- titanium niobium boride TiNbB in P3m1: GGA-PBEsol electronic DOS in a window of about ±0.2 eV centered on the Fermi energy 0.732 states/eV per atom, mean Fermi speed 2.679 10⁵ m/s, Voigt–Reuss–Hill shear modulus 66.41 GPa, isotropic Young's modulus in the Voigt–Reuss–Hill (VRH) scheme 172.9 GPa, elastic tensor component C11 314.7 GPa, elastic tensor component C12 80.72 GPa
- EuGe2-type CaSi2 in P-3m1: GGA-PBEsol electronic DOS in a window of about ±0.2 eV centered on the Fermi energy 0.197 states/eV per atom, mean Fermi speed 6.495 10⁵ m/s, Drude plasma energy ħω_p averaged over directions 3.358 eV, intraband plasma frequency ωp (E ∥ ab) 3.650 eV, Drude plasma frequency for light polarized along c 2.681 eV, ⟨ρλ⟩ (orientational average) 30.63 10⁻¹⁶ Ω m²
- VNb2C in P63/mmc: GGA-PBE (remark: not the ground state) electronic DOS in a window of about ±0.2 eV centered on the Fermi energy 0.837 states/eV per atom, spin polarization P close to the Fermi level 8.18 %, maximum site-projected spin moment 1.310 μB
- intermetallic AgCuIn₂ in P3̄m1: GGA-PBEsol electronic DOS in a window of about ±0.2 eV centered on the Fermi energy 0.425 states/eV per atom, mean Fermi speed 10.42 10⁵ m/s, Voigt–Reuss–Hill shear modulus 12.78 GPa, isotropic Young's modulus in the Voigt–Reuss–Hill (VRH) scheme 36.33 GPa, elastic tensor component C11 83.17 GPa, elastic tensor component C12 75.21 GPa
- AlB2-type B₂Ta: WC electronic DOS in a window of about ±0.2 eV centered on the Fermi energy 0.322 states/eV per atom, mean Fermi speed 8.921 10⁵ m/s
- tungsten silicide W₃Si in Pm3̄n, lattice fixed to that of Cr₃Si: GGA-PBEsol electronic DOS in a window of about ±0.2 eV centered on the Fermi energy 0.315 states/eV per atom
- Be in P6₃/mmc, at 1.5 GPa: LDA electronic DOS in a window of about ±0.2 eV centered on the Fermi energy 0.049 states/eV per atom
- titanium tantalum niobium nitride TiTaNb₂N₄ in P4mm, lattice fixed to that of HfTaNb₂N₄: r²SCAN electronic DOS in a window of about ±0.2 eV centered on the Fermi energy 0.458 states/eV per atom
- HfP2 in P6/mmm: GGA-PBEsol electronic DOS in a window of about ±0.2 eV centered on the Fermi energy 0.636 states/eV per atom, mean Fermi speed 7.250 10⁵ m/s
- intermetallic BePd₂ in I4/mmm: LDA electronic DOS in a window of about ±0.2 eV centered on the Fermi energy 0.319 states/eV per atom, mean Fermi speed 8.174 10⁵ m/s
- titanium molybdenum carbide TiMoC in P3m1: r²SCAN electronic DOS in a window of about ±0.2 eV centered on the Fermi energy 0.456 states/eV per atom, mean Fermi speed 2.036 10⁵ m/s, Drude plasma energy ħω_p averaged over directions 1.677 eV, intraband plasma frequency ωp (E ∥ ab) 1.593 eV, Drude plasma frequency for light polarized along c 1.834 eV, ⟨ρλ⟩ (orientational average) 34.85 10⁻¹⁶ Ω m²
- niobium carbide NbC in P6̄m2: optB88-vdW electronic DOS in a window of about ±0.2 eV centered on the Fermi energy 0.828 states/eV per atom, mean Fermi speed 3.639 10⁵ m/s